First-principles data

We ran MACE-MPA-0 (machine-learned potential) on NaLiTe2 (space group No. 194) (biaxially strained by +1.5% in the (0001) plane) and found that its total energy per atom referenced to zero strain is 2.272 meV atom⁻¹ and its average of the two in-plane principal stresses (tension taken as positive) is 0.830 GPa. We ran SevenNet-l3i5 (machine-learned potential) on Co3PdSi4 (space group R3) (+1.5% uniaxial strain along [0001], other dimensions held) and found that its total energy per atom referenced to zero strain is 2.254 meV atom⁻¹ and its uniaxial stress (tension positive) is 4.038 GPa.